Calculated properties

compound; symmetry; theory; volume per atom [Å^3/atom]
La3Au3PbSn2; P63mc; r2SCAN meta-GGA; 28
PbThF6; Pmc21; r2SCAN+rVV10; 14
wurtzite-derived Zn2SbN3; -; DFT (PBE); 13
InPF6; Fm-3m, no. 225; DFT (PBE); 23